Computed values

Compound, Space group, Method, Result, measured
Hf5Re2, "P63/mmc, #194", r2SCAN, volume 20 Å³ per atom, -
CoFe3, "R-3m, #166", r2SCAN, net moment 2.5 μB per atom, CoFe3 (phase not stated): saturation moment per atom 2.5 μB (approximate peak value of Fe-Co alloys near this composition)